First-principles data

MoTc$_2$Ga (Fm$\bar{3}$m) was studied in GGA-PBEsol, where its density ρ equals 10.49 g cm⁻³, its energy relative to competing phases equals 96 meV atom⁻¹ and its electronic density of states at the Fermi level N(E$_F$) equals 0.80 per eV per atom.

Within r²SCAN, Ac$_2$BeO$_4$ (P2$_1$/c) is found to have a density ρ of 9.10 g cm⁻³, an energy relative to competing phases of 3 meV atom⁻¹ and an E$_{coh}$ of 6.59 eV atom⁻¹.

Within r²SCAN+rVV10, MgSb(BF$_4$)$_2$F$_3$ (R3) is found to have a density ρ of 3.40 g cm⁻³ and an E$_{coh}$ of 4.88 eV atom⁻¹.

Sc2CuN (P4/mmm) was studied in r²SCAN, where its density ρ equals 4.91 g cm⁻³, its energy relative to competing phases equals 77 meV atom⁻¹, its E$_{coh}$ equals 5.33 eV atom⁻¹ and its electronic density of states at the Fermi level N(E$_F$) equals 0.30 per eV per atom.

In5ON4 (P-3m1) was studied in r²SCAN, where its density ρ equals 6.78 g cm⁻³, its energy relative to competing phases equals 66 meV atom⁻¹, its E$_{coh}$ equals 3.72 eV atom⁻¹ and its electronic density of states at the Fermi level N(E$_F$) equals 0.28 per eV per atom.

When CdGeP2 (I-42d) is measured, the density is 4.48 g/cm³ (chalcopyrite). Within r²SCAN, cadmium germanium phosphide chalcopyrite is found to have a density ρ of 4.57 g cm⁻³, an energy relative to competing phases of -18 meV atom⁻¹ and an E$_{coh}$ of 3.10 eV atom⁻¹.

Within GGA-PBEsol, Lu3Sc2Ge3 (P63/mcm) is found to have a density ρ of 8.25 g cm⁻³, an energy relative to competing phases of -7 meV atom⁻¹ and an electronic density of states at the Fermi level N(E$_F$) of 0.56 per eV per atom.

Within r²SCAN+D4, C12H11BNF3 (P1) is found to have a density ρ of 1.39 g cm⁻³ and an energy relative to competing phases of 439 meV atom⁻¹.

Within r²SCAN, K8LiTe (R3m) is found to have a density ρ of 1.18 g cm⁻³, an energy relative to competing phases of 32 meV atom⁻¹, an E$_{coh}$ of 1.41 eV atom⁻¹ and an electronic density of states at the Fermi level N(E$_F$) of 0.56 per eV per atom.

Within r²SCAN, Hf$_5$S$_8$ (R$\bar{3}$m) is found to have a density ρ of 7.21 g cm⁻³, an energy relative to competing phases of -5 meV atom⁻¹ and an electronic density of states at the Fermi level N(E$_F$) of 0.31 per eV per atom.

Within GGA-PBEsol, Cr$_4$AlB$_4$ (Immm) is found to have a density ρ of 5.87 g cm⁻³, an energy relative to competing phases of -8 meV atom⁻¹ and an electronic density of states at the Fermi level N(E$_F$) of 0.38 per eV per atom.

Ti$_3$Nb$_2$C$_3$N$_2$ (P$\bar{3}$m1) was studied in r²SCAN, where its density ρ equals 6.33 g cm⁻³, its energy relative to competing phases equals 46 meV atom⁻¹, its E$_{coh}$ equals 7.14 eV atom⁻¹ and its electronic density of states at the Fermi level N(E$_F$) equals 0.41 per eV per atom.

Within r²SCAN+rVV10, Li$_2$Mg$_{12}$ScAlO$_{16}$ (Pmmm) is found to have a density ρ of 3.58 g cm⁻³, an energy relative to competing phases of 22 meV atom⁻¹ and an E$_{coh}$ of 5.49 eV atom⁻¹.

NaBi$_2$ (P6/mmm) was studied in r²SCAN+rVV10, where its density ρ equals 7.98 g cm⁻³, its energy relative to competing phases equals 74 meV atom⁻¹, its E$_{coh}$ equals 2.26 eV atom⁻¹ and its electronic density of states at the Fermi level N(E$_F$) equals 0.44 per eV per atom.

DyGa2Sn14 (F-43m) was studied in r²SCAN, where its density ρ equals 5.77 g cm⁻³, its energy relative to competing phases equals 86 meV atom⁻¹ and its electronic density of states at the Fermi level N(E$_F$) equals 0.29 per eV per atom.

NaCa$_3$Nb$_4$O$_{12}$ (Pmmn) was studied in r²SCAN, where its density ρ equals 4.80 g cm⁻³, its E$_{coh}$ equals 6.36 eV atom⁻¹ and its electronic density of states at the Fermi level N(E$_F$) equals 0.242 per eV per atom.

ZnCoSe$_2$ (P$\bar{4}$m2) was studied in r²SCAN, where its density ρ equals 5.33 g cm⁻³, its energy relative to competing phases equals 5 meV atom⁻¹ and its E$_{coh}$ equals 3.39 eV atom⁻¹.

Within r²SCAN+rVV10, K$_4$BeSb$_2$ (R$\bar{3}$m) is found to have a density ρ of 2.44 g cm⁻³, an energy relative to competing phases of -2 meV atom⁻¹ and an E$_{coh}$ of 2.36 eV atom⁻¹.

Within r²SCAN, NaZnSb (sodium zinc antimonide) (Pnma) is found to have a density ρ of 4.98 g cm⁻³, an energy relative to competing phases of -62 meV atom⁻¹ and an E$_{coh}$ of 2.12 eV atom⁻¹.

CsNbO$_2$F$_2$ (I4/mcm) was studied in r²SCAN, where its density ρ equals 4.64 g cm⁻³ and its E$_{coh}$ equals 5.54 eV atom⁻¹.

TaMo$_4$N$_3$ (P$\bar{6}$m2) was studied in r²SCAN, where its density ρ equals 10.75 g cm⁻³, its energy relative to competing phases equals 33 meV atom⁻¹, its E$_{coh}$ equals 6.19 eV atom⁻¹ and its electronic density of states at the Fermi level N(E$_F$) equals 0.59 per eV per atom.

Within r²SCAN+rVV10, K$_2$SrTe (I4/mmm) is found to have a density ρ of 2.16 g cm⁻³, an energy relative to competing phases of 56 meV atom⁻¹, an E$_{coh}$ of 2.54 eV atom⁻¹ and an electronic density of states at the Fermi level N(E$_F$) of 0.41 per eV per atom.

Within GGA-PBEsol, ScZr$_6$NbN$_8$ (Fm$\bar{3}$m) is found to have a density ρ of 7.18 g cm⁻³, an energy relative to competing phases of 37 meV atom⁻¹ and an electronic density of states at the Fermi level N(E$_F$) of 0.33 per eV per atom.

Within r²SCAN, LiCuFeSnS4 (Pc) is found to have a density ρ of 3.76 g cm⁻³, an energy relative to competing phases of 31 meV atom⁻¹ and an E$_{coh}$ of 3.85 eV atom⁻¹.